Simulation summary

Task: estimate the ωB97M-V/C-PCM//B3LYP-D4 result for H2O2-mediated Ge–O bond scission in the GeO2 model cluster Ge(OH)3-OGeH3 in water without cleavage of the etchant's O–O bond (microsolvated by 3 extra waters, 1 mol/L etchant, associative route) (remark: this method missed its lab check).
Answer: Gibbs energy barrier at 25 °C (largest rise from the reactants or any minimum reached first) 52.4 kJ/mol and log10 of the Eyring rate per bond in s⁻¹ (25 °C, 1 mol/L of etchant) 3.6

Task: estimate the LC-ωPBE-D3(BJ)/SMD//B3LYP-D4 result for the aqueous oxidation of the Si-Si bond of Si(GeH3)2(OH)-SiH3 (a cluster model of SiGe) by peracetic acid (reactants plus 3 explicit H2O, etchant conc. 1 M, multistep oxidative route) (remark: this method missed its lab check).
Answer: Gibbs energy barrier at 25 °C (largest rise from the reactants or any minimum reached first) 109.7 kJ/mol and log10 of the Eyring rate per bond in s⁻¹ (25 °C, 1 mol/L of etchant) -6.4

Q: What does ωB97M-V/SMD//B3LYP-D4 give for the aqueous cleavage of the Ge-O bond of Ge(GeH3)3-OGeH3 (a cluster model of germanium's native oxide) by water (extra explicit H2O: 3, medium: pure water, mechanism: direct with no adduct) (remark: this method missed its lab check)?
A: The Gibbs energy barrier at 25 °C (largest rise from the reactants or any minimum reached first) is 100.4 kJ/mol and the log10 of the Eyring rate per bond in s⁻¹ (25 °C, in pure water) is -4.8.

Task: estimate the PBE0-D3(BJ)/SMD//B3LYP-D4 result for the HF-aided attack of water that breaks the Ge–Ge bond of the Ge cluster model Ge(GeH3)(OH)2-GeH3 in the aqueous phase (with 3 extra explicit water molecules and 1 M etchant, via a direct route with no adduct, other than the lowest route identified) (remark: this method missed its lab check; ωB97M-V's barriers for Ge and SiGe are far above those from measured etch rates).
Answer: Gibbs energy barrier at 25 °C (largest rise from the reactants or any minimum reached first) 144.5 kJ/mol

Q: What does ωB97M-V/C-PCM//B3LYP-D4 give for the breaking of the Ga-P bond in a cluster model of GaP, Ga(OH)2(H2O)-PH2, on reaction with HF in the aqueous phase (no further explicit waters, etchant at 1 mol/L, a path on which the metal first binds the new group) (remark: this method missed its lab check; the metal has fewer neighbors than in many solids, so may react far more easily than its film; the metal may hold too few waters; ωB97M-V's barriers on metals are below measured ones)?
A: The Gibbs energy barrier at 25 °C (largest rise from the reactants or any minimum reached first) is 82.2 kJ/mol and the log10 of the Eyring rate per bond in s⁻¹ (25 °C, 1 mol/L of etchant) is -1.6.

Q: What does ωB97M-V/SMD//B3LYP-D4 give for wet-chemical scission of the hafnium silicate model compound Si(OH)3–OHf(OH)3 at its Si–O linkage by F⁻ in aqueous medium (3 extra explicit H2O, [etchant] = 1 M, associative alternative to the lowest pathway found) (remark: this method missed its lab check; the metal has fewer neighbors than in many solids, so may react far more easily than its film; the metal may hold too few waters; forms with a further bridge, which can be much lower, were left out)?
A: The Gibbs energy barrier at 25 °C (largest rise from the reactants or any minimum reached first) is 63.5 kJ/mol.

Task: estimate the LC-ωPBE-D3(BJ)/SMD//B3LYP-D4 result for Si–N bond cleavage in the silicon nitride cluster model Si(NHSiH3)3-NH2 by F⁻ with NH4⁺ in aqueous solution (associative route in 1 M pre-associated etchant with 3 extra explicit solvent waters) (remark: this method missed its lab check; ωB97M-V's Si-N barriers are far below those from measured etch rates).
Answer: Gibbs energy barrier at 25 °C (largest rise from the reactants or any minimum reached first) 48.1 kJ/mol and log10 of the Eyring rate per bond in s⁻¹ (25 °C, 1 mol/L of preassociated etchant) 4.4

Task: estimate the PBE0-D3(BJ)/SMD//B3LYP-D4 result for the aqueous-phase reaction of HF with SiH2(OH)-SiH3 (Si cluster model) that breaks the Si-Si bond (3 extra explicit H2O, [etchant] = 1 M, associative alternative to the lowest pathway found) (remark: this method missed its lab check).
Answer: Gibbs energy barrier at 25 °C (largest rise from the reactants or any minimum reached first) 86.7 kJ/mol

Task: estimate the ωB97M-V/SMD//B3LYP-D4 result for the combined attack of HF and H3O⁺ in aqueous solution that cleaves the Si–N bond at a Si(NH2)-NH vertex of the Si4(NH)6 cage (silicon nitride cluster model, H on the other vertices) (explicit solvation by 3 extra waters, 1 molar etchant in preassociated form, associative channel, distinct from the lowest channel identified) (remark: this method missed its lab check; ωB97M-V's Si-N barriers are far below those from measured etch rates).
Answer: Gibbs energy barrier at 25 °C (largest rise from the reactants or any minimum reached first) 32.0 kJ/mol

Task: estimate the PBE0-D3(BJ)/SMD//B3LYP-D4 result for the aqueous cleavage of the Ga-O bond of Ga(OH)2(H2O)-OIn(OH)2(H2O) (a cluster model of an oxide of In, Ga, Zn or Sn, such as IGZO or ITO) by F⁻ (extra explicit waters: 3, etchant: 1 M, path: new group binds to the metal first) (remark: this method missed its lab check; the metal has fewer neighbors than in many solids, so may react far more easily than its film; the metal may hold too few waters; ωB97M-V's barriers on metals are below measured ones; forms with a further bridge, which can be much lower, were left out).
Answer: Gibbs energy barrier at 25 °C (largest rise from the reactants or any minimum reached first) 32.0 kJ/mol and log10 of the Eyring rate per bond in s⁻¹ (25 °C, 1 mol/L of etchant) 7.2

Task: estimate the LC-ωPBE-D3(BJ)/SMD//B3LYP-D4 result for Si–C bond cleavage by aqueous OH⁻ in the low-k organosilicate cluster model SiF3-CH3 (microsolvated by 6 extra waters, 1 mol/L etchant, associative route) (remark: this method missed its lab check).
Answer: Gibbs energy barrier at 25 °C (largest rise from the reactants or any minimum reached first) 135.8 kJ/mol and log10 of the Eyring rate per bond in s⁻¹ (25 °C, 1 mol/L of etchant) -11.0

Q: What does ωB97M-V/C-PCM//B3LYP-D4 give for the aqueous cleavage of the Si-N bond of SiH(OH)2-NHSiH3 (a cluster model of silicon nitride) by F⁻ (3 further explicit waters, etchant at 1 mol/L, an alternative to the lowest path found, associative path) (remark: this method missed its lab check; ωB97M-V's Si-N barriers are far below those from measured etch rates)?
A: The Gibbs energy barrier at 25 °C (largest rise from the reactants or any minimum reached first) is 68.6 kJ/mol.

Q: What does LC-ωPBE-D3(BJ)/SMD//B3LYP-D4 give for the aqueous cleavage of the Si-O bond of SiH-O at a corner of the cage Si4O6, whose other corners bear H (a cluster model of hydrogen silsesquioxane) by acid hydrolysis with H3O⁺ (microsolvated by 3 extra waters, 1 mol/L etchant, associative route) (remark: this method missed its lab check; probably too high, as the hydronium must stay beside the bond)?
A: The Gibbs energy barrier at 25 °C (largest rise from the reactants or any minimum reached first) is 65.4 kJ/mol and the log10 of the Eyring rate per bond in s⁻¹ (25 °C, 1 mol/L of etchant) is 1.3.

Q: What does ωB97M-V/SMD//B3LYP-D4 give for Sn–O bond rupture upon HF2⁻ attack on the Sn-silicate model compound Sn(OH)3-OSi(OH)3 in aqueous media (extra explicit waters: 3, etchant: 1 M, path: new group binds to the metal first) (remark: this method missed its lab check; the metal has fewer neighbors than in many solids, so may react far more easily than its film; the metal may hold too few waters; ωB97M-V's barriers on metals are below measured ones; forms with a further bridge, which can be much lower, were left out)?
A: The Gibbs energy barrier at 25 °C (largest rise from the reactants or any minimum reached first) is 52.1 kJ/mol and the log10 of the Eyring rate per bond in s⁻¹ (25 °C, 1 mol/L of etchant) is 3.7.

Q: What does PBE0-D3(BJ)/SMD//B3LYP-D4 give for the aqueous cleavage of the Si-Si bond of Si(BH3⁻)(SiH3)(OH)-SiH3 (a cluster model of silicon with boron) by HF (3 further explicit waters, etchant at 1 mol/L, direct path with no adduct) (remark: this method missed its lab check)?
A: The Gibbs energy barrier at 25 °C (largest rise from the reactants or any minimum reached first) is 103.1 kJ/mol and the log10 of the Eyring rate per bond in s⁻¹ (25 °C, 1 mol/L of etchant) is -5.3.

Task: estimate the r2SCAN-D4/SMD//B3LYP-D4 result for the aqueous cleavage of the P-O bond of [P(O)(OH)2-OP(O)2(OH)]⁻ by water (3 further explicit waters, in pure water, an alternative to the lowest path found, dissociative path) (remark: this method missed its lab check; rough, as a constrained structure stands in for a saddle).
Answer: Gibbs energy barrier at 25 °C (largest rise from the reactants or any minimum reached first) 119.5 kJ/mol